formula	symmetry	method	result
Tl₂MgUSe₄	P2/m	r2SCAN+rVV10	Mg–Se nearest-neighbor distance 2.79 Å; U–Se nearest-neighbor distance 2.79 Å; Tl–Se nearest-neighbor distance 3.26 Å
IrGaGe	F-43m	DFT (r2SCAN)	Ir–Ga nearest-neighbor distance 2.55 Å; Ir–Ge nearest-neighbor distance 2.55 Å
Na₃Bi₃USe₈	R3̄m	r2SCAN+rVV10	U–Se nearest-neighbor distance 2.86 Å; Bi–Se nearest-neighbor distance 2.94 Å; Na–Se nearest-neighbor distance 3.00 Å
CsKMg2As2	P4mm	r2SCAN+rVV10	Mg–As nearest-neighbor distance 2.70 Å; K–As nearest-neighbor distance 3.47 Å; Cs–As nearest-neighbor distance 3.62 Å
KYTiO₄	Pbcm	DFT (r2SCAN)	Ti–O nearest-neighbor distance 1.74 Å; Y–O nearest-neighbor distance 2.16 Å; K–O nearest-neighbor distance 2.68 Å
Ti₂Mo₁₃	P1̄	DFT (r2SCAN)	shortest Mo–Mo distance 2.69 Å; Ti–Mo nearest-neighbor distance 2.73 Å
LaCuAu₁₁	C2/m	DFT (r2SCAN)	Cu–Au nearest-neighbor distance 2.66 Å; shortest Au–Au distance 2.75 Å; La–Au nearest-neighbor distance 3.25 Å
KP (potassium monophosphide)	P2₁2₁2₁	r2SCAN+rVV10	shortest P–P distance 2.24 Å; K–P nearest-neighbor distance 3.17 Å